Q: What does B2GP-PLYP-D3(BJ)//ωB97X-D3(BJ) give for the gas-phase dissociation Rh(hfac) → Rh + hfac (hfac: hexafluoroacetylacetonato) (remark: not checked against measurements; a ground state's spin is unsure; an atom's spin-orbit lowering may be too small)?
A: The energy required to break the bond at T = 0 K is 3.88 eV.

Q: What does r²SCAN on r²SCAN+rVV10 geometries give for reacted Si2Cl6 (split into Cl2Si (on Ir and O), Cl3OSi (with O from the slab, on Ir) and Cl (on Ir)) on Ir(111), with a quarter layer of O in fcc hollows (2×2) (coverage 0.98 per nm²) (remark: other products may be lower)?
A: The Φ (with adsorbate) is 5.52 eV.

Q: What does detailed balance with unit sticking on optB88-vdW//rev-vdW-DF2 give for CH3NC(CH3)NCH2(ads) on Rh(111) (remark: the same calculation in rev-vdW-DF2 missed its lab check on binding energies)?
A: The log10 k_des(200 °C) in s⁻¹ is -12.2, the log10 k_des(300 °C) in s⁻¹ is -6.8 and the log10 k_des(400 °C) in s⁻¹ is -3.1.

Task: estimate the ωB97M-V//r²SCAN+rVV10 result for B2H6 on am-SiO2 with a surface Si-CH3 concentration of 4.1×10¹⁴ cm⁻² (molecularly adsorbed at 0.69 per nm²) (remark: not checked against measurements; one small patch, and a learned potential made the glass).
Answer: adsorption energy (negative if bound) -0.38 eV

Q: What does GGA-PBEsol give for perovskite CaTiO3:Y,Nb (1 Y_Ti + 1 Nb_Ti per 8 f.u.) (minimum-energy configuration among those sampled, fully optimized, P1 symmetry, a ≤ b ≤ c in pseudocubic notation) (remark: not checked against measurements; includes local shifts around the defects)?
A: The average polar displacement of Ti along a is 0.040 angstrom, the avg. Ti polar shift ∥ b is 0.015 angstrom and the average polar shift of Ti in the c direction is 0.014 angstrom.

Task: estimate the harmonic transition-state theory on r²SCAN+rVV10//rev-vdW-DF2 result for Ru(PF3)* → Ru* + PF3* on Ru(0001) with 5.9 preadsorbed P atoms per nm² (A = 1.02 nm²) (remark: the same calculation in rev-vdW-DF2 missed its lab check on clean surfaces' barriers; the surface itself rearranges; an adsorbed state may be short-lived; the barrier may be too low, as DFT didn't follow the whole path).
Answer: log10 k_b (s⁻¹ per site, unit coverages) at 300 °C 1.2

Task: estimate the LAK ΔSCF on r²SCAN geometries result for a Ga atom (with a share of the trapped electrons; neighbours O at 1.84, 1.84, 1.86 and 1.89 Å; nearest metal Ga at 2.70 Å; 2.25 Å from the defect) at an O vacancy (charge 0; the missing O was bonded to 1 In, 1 Ga and 2 Zn; nearest metals In at 1.9 Å, Zn at 2.0 Å, Zn at 2.2 Å, Ga at 2.3 Å and Zn at 3.6 Å) in amorphous InGaZnO4 of low density (5.53 g/cm³) (remark: not checked against measurements; a learned potential made the glass).
Answer: Ga 2p chemical shift in binding energy, referenced to the average of all Ga sites in the defect-free film -0.07 eV

Task: estimate the ωB97M-V//r²SCAN+rVV10 result for the Br/Ge(100) adatom system (clean substrate, p(2×2) asymmetric-dimer model) (coverage of 0.78 × 10¹⁴ cm⁻²) (remark: the same calculation in r2SCAN+rVV10 missed its lab check).
Answer: adsorption energy (negative if bound) -2.84 eV and adsorption energy referenced to half a gas-phase Br2 molecule -1.82 eV

Q: What does DD-PBE0 on HSE06 geometries give for Ga on Si's site next to In on Si's site in diamond cubic Si in Fd-3m (charge -1, spin 1/2, about C3v symmetry, nucleus: Si with 4 Si at 2.34 to 2.36 Å, 6.19 Å from the atom with the most spin, mean of 3 alike)?
A: The integrated spin magnetization in the atom's Voronoi volume is 0.025 electrons.

Task: estimate the rev-vdW-DF2//PBE0-D3(BJ) result for the gas-phase reaction CH3C(CH2)OH → CH3C(CH2)O + H.
Answer: 298 K enthalpy of reaction 348.2 kJ/mol

Q: What does PBEsol on r²SCAN+rVV10 geometries give for a freestanding (011)-oriented Hf0.5Zr0.5O2 thin film 4 cation layers thick, cut from the ferroelectric orthorhombic Pca2_1 phase ([001] polar axis, Hf and Zr on alternating atomic planes, adsorption of 3 H2O per face plus transfer of 1 H⁺ from the positive to the negative face in each 37 Å² cell) (remark: not checked against measurements; sensitive to the arrangement of H)?
A: The vacuum-level shift on going from the negatively to the positively polarised face is 0.76 eV.

Task: estimate the PBE0-D3(BJ)/SMD//B3LYP-D4 with no outer waters and a literature proton hydration energy result for the aqueous-phase deprotonation [Ce(H2O)8]³⁺ → [Ce(OH)(H2O)7]²⁺ + H⁺ (remark: the same calculation in ωB97M-V/SMD missed its lab check; the method's mean absolute error on like measurements is 4.1 log units).
Answer: acid dissociation constant (pKa) at 25 °C 9.1

Q: What does harmonic transition-state theory on optB88-vdW//rev-vdW-DF2 give for the reaction Ta((CH3)3CN)(N(CH3)2)2* → Ta((CH3)3CN)(N(CH3)2)* + N(CH3)2* on Si-terminated TaSi2(10-12) (remark: the same calculation in rev-vdW-DF2 missed its lab check on barriers; the barrier may be too low, as DFT didn't follow the whole path)?
A: The log10 k_f(200 °C) in s⁻¹ is 12.4, the log10 k_f(300 °C) in s⁻¹ is 12.4, the log10 k_f(400 °C) in s⁻¹ is 12.5 and the log10 k_b (s⁻¹ per site, unit coverages) at 300 °C is 6.6.

Q: What does B2GP-PLYP-D3(BJ)//ωB97X-D3(BJ) give for the gas-phase dissociative electron attachment e⁻ + SbHF2 → SbF2⁻ + H (remark: not checked against measurements)?
A: The thermochemical threshold at 0 K is 1.27 eV.

Task: estimate the scalar-relativistic r²SCAN result for the Pt–Bi pair (neutral atoms, isolated) (lowest-energy electronic solution found, classical scattering integral over the repulsive part of the pair potential, Bi impact on Pt at rest, energy as E_lab) (remark: not checked against measurements).
Answer: nuclear stopping cross section at 207 eV 635 eV Å², nuclear stopping cross section at 621 eV 1280 eV Å², nuclear stopping cross section at 2071 eV 2530 eV Å² and nuclear stopping cross section at 6214 eV 4370 eV Å²

Task: estimate the harmonic transition-state theory on RPBE//rev-vdW-DF2 result for decomposition of adsorbed CH3C to adsorbed CH3 and adsorbed atomic carbon on Co/Si-terminated CoSi(100).
Answer: log10 k_f(200 °C) in s⁻¹ -9.1, log10 k_f(300 °C) in s⁻¹ -5.1 and log10 k_f(400 °C) in s⁻¹ -2.4

Task: estimate the r²SCAN result for Fe on Ga's site at the As core of the 30° Shockley partial in GaAs in F-43m (Burgers vector 1/6⟨112⟩, line along ⟨110⟩, glide plane (111), core structure: glide set, with its core atoms paired along the line, one defect per 16.0 Å of line) (remark: this method missed its lab check in Si; includes the potential of a charged line, which depends on the cell).
Answer: defect–dislocation binding energy for q = -1, positive for attraction 0.55 eV

Q: What does GGA-PBEsol give for CaNi2P2 in I4/mmm, tetragonal (remark: not checked against measurements)?
A: The λ_ep is 0.250, the transport electron-phonon coupling constant λ_tr along a is 0.307, the transport electron-phonon coupling constant λ_tr along c is 0.224 and the ω_log is 22.9 meV.

Q: What does RPBE give for interstitial S atom at the asymmetric Σ75 interface joining (3 -4 0) and (2 -11 10) faces of fcc Cu grains, 52.2° misorientation (site at rank 33 of 62 in descending stability according to a machine-learned interatomic potential, solute atoms per area 1.04 nm⁻²) (remark: not checked against measurements; the solute changed the boundary's structure)?
A: The segregation energy vs. lowest-energy bulk site in Cu (E_seg < 0: bound) is -0.45 eV.

Q: What does r²SCAN with semicore states give for an O atom (bonded to 2 In and 1 Ga at 1.99 to 2.32 Å) in a-InGaZnO (In:Ga:Zn = 3:1:2) (defect-free quenched configuration #2) (remark: such values missed their lab check; a learned potential made the glass)?
A: The ¹⁷O C_Q is 4.48 MHz.

Q: What does RPBE//rev-vdW-DF2 give for the reaction TiCpCl3* + Al* → TiCpCl2* + AlCl* on Al-terminated Al3Ti(110) (remark: a lower path, on which other bonds change too, may exist; a lower minimum lies just before the saddle)?
A: The E_act vs. separately adsorbed reactants is 1.03 eV.

Task: estimate the B2GP-PLYP-D3(BJ)//ωB97X-D3(BJ) result for the gas-phase dissociative electron attachment e⁻ + SnClBr3 → SnClBr2⁻ + Br (remark: not checked against measurements).
Answer: thermochemical threshold at 0 K -1.12 eV

Q: What does r²SCAN-D4//ωB97X-D3(BJ) give for the gas-phase dissociative electron attachment e⁻ + AsHMe → AsH⁻ + CH3 (remark: not checked against measurements)?
A: The thermochemical threshold at 0 K is 1.32 eV.

Task: estimate the RPBE ΔSCF on r²SCAN+rVV10 geometries result for a surface Si atom (bonded to 4 Ni and Si, and to Br of the adsorbate; 0.1 Å above the adsorbate-free surface's top heavy atom) beside reacted SiBr4 (split into Br3Si (on Ni and Si) and Br (on Si)) on bare NiSi(010), in the setting Pnma, whose b is the shortest axis (coverage 0.89 per nm²) (remark: its lab check passed, but had no case like this; the thin slab distorts; the surface is metastable, as it has a lower form; other products may be lower).
Answer: E_B(Si 2p3/2) (E_F = 0, calibrated to one experimental line) 99.83 eV and Si 2p3/2 chemical shift referenced to the substrate's own Si 2p3/2 line 0.16 eV